Simulation summary

According to r2SCAN, LuHfIrZn [P4/nmm] has a heat of formation of -0.70 eV per atom.
According to an optimally tuned hybrid (PBE-based), Ba3Bi2Si3O12 [P-3] has a tuned fraction of short-range exact exchange of 29.9 % and a Wannier function spread (tuning orbital) of 1.13 Å².
According to r²SCAN+U, iron(III) fluoride (FeF3) [Fd-3m] has a calculated band-gap energy of 3.59 eV.
At the r2SCAN level, the (211) surface of YCu [Pm-3m] shows a surface energy σ of 1.26 J m⁻².
According to HSEsol, BaZnOTe [P3m1] has a calculated band-gap energy of 2.87 eV.
At the HSE06 level, β-lithium nitride shows a calculated band-gap energy of 2.28 eV. Measurements on Li3N (P6/mmm) find a band gap of 2.2 eV (300 K).
According to r²SCAN+U, CoFe4AlO8 [R3m] has a heat of formation of -1.91 eV per atom.
According to the learned potential PET-OMATPES, at its own relaxed structure and not DFT's, VSbO3 [Fddd] has a MLIP-relaxed volume of 14.21 Å^3/atom, a MLIP formation energy (MLIP-relaxed structures) of -1.847 eV per atom and a MLIP energy above competing phases (MLIP-relaxed structures) of 192 meV atom⁻¹.